Ni(CH3N(CH3)CH2C(CH3)O)(dmap) adsorbed on Ni-terminated δ-Ni2Si(100) (axes b < a < c), dmap: 1-dimethylamino-2-propoxide by rev-vdW-DF2 (remark: this method missed its lab check) → formation energy referenced to solid Ni and gas-phase CH$_{4}$, H$_{2}$O, NH$_{3}$ and H$_{2}$ 6.83 eV
clean (111)-oriented platinum surface, one impact of a neutral 6.8 eV Xe atom, incident at 45° from the normal, on a line that passes 0.44 Å from Pt at the top and 1.89 Å from Pt at the top, slab at 0 K, depths below the host's highest atom, negative above it by r2SCAN molecular dynamics (remark: one trajectory, not a mean) → projectile kinetic energy E$_{k}$ at time 130.1 fs 3.01 eV, projectile kinetic energy E$_{k}$ at time 136.1 fs 2.72 eV, projectile kinetic energy E$_{k}$ at time 194.8 fs 3.60 eV, projectile kinetic energy E$_{k}$ at time 222.9 fs 3.65 eV, projectile kinetic energy E$_{k}$ at time 251 fs 3.65 eV, projectile kinetic energy E$_{k}$ at time 307.3 fs 3.59 eV
TiO$_{2}$ in the rutile structure with Hf occupying 1 of the Ti sites in 8 formula units, (101) film clamped to the lattice of RuO2, space group P-1, the ideal rutile cell's axes, single domain at 0 K and fixed strain by LDA (remark: the same calculation in r2SCAN+rVV10 missed its lab check; a very soft mode makes the permittivity uncertain normal to the film; for one orientation of the dopants; undoped rutile TiO2 comes out much too soft) → directionally averaged static relative permittivity ε$_{r}$ 251, out-of-plane static dielectric constant 394, static k-value in the a direction 322, total (electronic + ionic) dielectric constant along b 186, static permittivity parallel to the c axis 246
Mo(110) slab with a p(2×1) array of O adatoms in threefold-coordinated hollows (½ monolayer), surface Mo atom (bonded to 2 O and 10 Mo, and to O of the adsorbate; 1.1 Å below the adsorbate-free surface's top heavy atom) beside reacted Si(OEt)4 (split into C6H15O3Si (on Mo and O) and C2H5O (on Mo)), coverage 0.89 per nm² by PBEsol ΔSCF on r2SCAN+rVV10 geometries (remark: its lab check passed, but had no case like this; other products may be lower) → Mo 3d5/2 BE (vs. E$_{F}$, one-point calibration to experiment) 228.36 eV, Mo 3d5/2 core-level shift with respect to the substrate line 0.46 eV
α-AlF$_{3}$ (R-3c, #167), Cr interstitial ($\mathrm{Cr_{i}}$), with the pure elements as reservoirs by HSE06 (remark: a lower state may be missing; a hybrid suits this metal reservoir poorly; not checked against measurements) → energy of defect formation with the Fermi level at the gap centre 1.63 eV, thermodynamically stable charge state at E$_{F}$ = E$_{VBM}$ + E$_{g}$/2 2 e, formation energy at the VBM for charge state +2 -8.90 eV, formation energy at the VBM for charge state +1 -3.19 eV
hexafluorobutadiene adsorbed on α-cristobalite SiO2(101) with 4.9 single silanols per nm², coverage 0.61 per nm², intact by r2SCAN+rVV10 → shortest O-H···F hydrogen bond length, from surface H to acceptor F 2.12 Å, largest C-F bond length change, adsorbed minus free molecule 0.015 Å
anatase-type TiO$_{2}$ with Ti-site co-doping by 2 Zn and 4 Ta per 12 formula units, lowest arrangement found, stress-free, space group P-1 by r2SCAN+rVV10 (remark: not checked against measurements) → effective coordination number of Ta 5.9, Δr$_{max}$(Ta) from the ideal site 0.09 Å, mean Ti–X distance (X = bonded atom) 1.951 Å, shortest Ti bond length 1.873 Å, effective coordination number of Ti 5.9, Δr$_{max}$(Ti) from the ideal site 0.07 Å
monoclinic (P21/c) Hf0.5Zr0.5O2 with Zn on 9.38% of the cation sites and compensating vacancies on 4.69% of the O sites, stress-free, one quasi-random Zr15Hf14Zn3O61 cell by PBEsol (remark: not checked against measurements) → shortest pseudocubic lattice parameter 5.134 Å, intermediate pseudocubic lattice constant 5.153 Å, longest pseudocubic lattice constant 5.292 Å
reaction AlH(iPr-amd)* → Al(iPr-amd)* + H* on Co(0001), iPr-amd: N,N'-diisopropylacetamidinate by r2SCAN+rVV10//rev-vdW-DF2 (remark: this method puts whole depositions too far uphill) → ΔE$_{r}$ (each adsorbed species calculated separately) -1.42 eV
hexagonal GaN, Ni interstitial ($\mathrm{Ni_{i}}$), net spin 1 μB at charge +1 and 0 μB at charge 0 by DD-r2SCAN + one-dimensional multiphonon theory with HSE06 coupling (remark: from an extrapolated curve; other routes probably dominate; such values missed their lab check badly, and real capture can be far faster) → electron trapping cross-section at room temperature, direct multiphonon mechanism, trap charge +1 before capture 2.6e-15 cm²
α-Ga2O3 (R-3c), interstitial As by HSE06 + a hydrogenic model with r2SCAN's band mass (remark: a lower state may be missing; the host's gap may be too narrow; this method missed its lab check) → (+1/0) defect level above the top of the valence band 4.62 eV, (+1/0) defect level below the bottom of the conduction band 0.02 eV
rutile GeO$_{2}$ (P4$_{2}$/mnm, #136), As atom occupying an O lattice site ($\mathrm{As_{O}}$) by r²SCAN → Q$_{Bader}$(As), q = +5 1.81 e, Q$_{Bader}$(As), q = +3 1.01 e, Q$_{Bader}$(As), q = +1 0.25 e, Q$_{Bader}$(As), q = 0 -0.17 e, Q$_{Bader}$(As), q = -1 -0.24 e